## tetragonal CdSe (P42/mnm)
PBEsol results
remark: doubtful: two programs disagree under PBEsol
mean high-frequency relative permittivity: 7.352
polarization-averaged long-wavelength refractive index: 2.711
experimental value: CdSe (P63mc): electronic permittivity = 6.1, refractive index = 2.65 (bulk)

## tetragonal Na2ClI (I-42d)
r²SCAN results
mean high-frequency relative permittivity: 2.348
polarization-averaged long-wavelength refractive index: 1.532
birefringence (n_e − n_o): 0.002

## trigonal Al2BP2As (P3m1)
PBEsol results
remark: doubtful
mean high-frequency relative permittivity: 9.798
mean phonon thermal conductivity κ_ph at a temperature of 300 K: 41.58 W/m-K
in-plane (⊥ c) lattice thermal conductivity at 300 K: 45.79 W/m-K
c-axis lattice thermal conductivity at 300 K: 33.17 W/m-K
isotopically pure lattice thermal conductivity κ_pure at 300 K, averaged over x, y and z: 41.84 W/m-K
polarization-averaged long-wavelength refractive index: 3.130

## CaV2O6 (C2/m)
PBEsol results
mean high-frequency relative permittivity: 3.833
polarization-averaged long-wavelength refractive index: 1.958

## BaScCuSe3 (Cmcm)
PBEsol results
remark: doubtful
mean high-frequency relative permittivity: 9.215
mean phonon thermal conductivity κ_ph at a temperature of 300 K: 2.408 W/m-K
isotopically pure lattice thermal conductivity κ_pure at 300 K, averaged over x, y and z: 2.432 W/m-K
polarization-averaged long-wavelength refractive index: 3.036

## monoclinic Ag2GeO3 (Cc)
PBEsol results
remark: doubtful
mean high-frequency relative permittivity: 5.547
polarization-averaged long-wavelength refractive index: 2.355

## orthorhombic Ba4Li3AgAs4 (Imm2), same cell size and shape as Ba4Li3AgP4
r²SCAN results
remark: doubtful
mean high-frequency relative permittivity: 8.704
polarization-averaged long-wavelength refractive index: 2.950

## monoclinic YAgGe2S4 (P2/m)
r²SCAN results
remark: doubtful
mean high-frequency relative permittivity: 11.99
polarization-averaged long-wavelength refractive index: 3.462